DFT results

## baddeleyite-type hafnium dioxide, complex formed by S on the O site and W on the Hf site (S_{O}–W_{Hf}), charge +1, spin 1/2, on the O site with 4 Hf at a mean 2.20 Å, about C1 symmetry, nucleus: Hf with 7 O at 2.03 to 2.24 Å, 3.23 Å from the atom with the most spin
PBEsol on HSE06 geometries results
remark: hardly checked against measurements for such a metal; the isotropic part lacks core polarization
isotropic component of the ¹⁷⁷Hf hyperfine tensor: 11.5 MHz
¹⁷⁷Hf dipolar HFC A_dip (A∥ = A_iso + 2A_dip): 0.60 MHz

## ordered Hf0.5Zr0.5O2 (space group Pc), complex formed by Ga on the Hf site and Y on the Zr site (Ga_{Hf}–Y_{Zr}), polar orthorhombic phase, Hf and Zr in alternate (001) planes, charge -1, spin 1/2, about C1 symmetry, nucleus: Hf with 7 O at 2.03 to 2.29 Å, 2.29 Å from the atom with the most spin
DD-PBE0 on HSE06 geometries results
remark: this charge is never the stable one; the isotropic part lacks core polarization
isotropic component of the ¹⁷⁷Hf hyperfine tensor: -14.8 MHz
¹⁷⁷Hf dipolar HFC A_dip (A∥ = A_iso + 2A_dip): -0.51 MHz

## HfSiO4 (hafnium orthosilicate) (space group I41/amd), complex formed by F on the O site and F on the O site (F_{O}–F_{O}), charge +1, spin 1/2, about C2 symmetry, nucleus: Hf with 8 O at 2.11 to 2.31 Å, 5.52 Å from the atom with the most spin, mean of 2 alike
hybrid DFT (HSE06) results
remark: this charge is never the stable one; the isotropic part lacks core polarization
isotropic component of the ¹⁷⁷Hf hyperfine tensor: 2.27 MHz
¹⁷⁷Hf dipolar HFC A_dip (A∥ = A_iso + 2A_dip): 0.12 MHz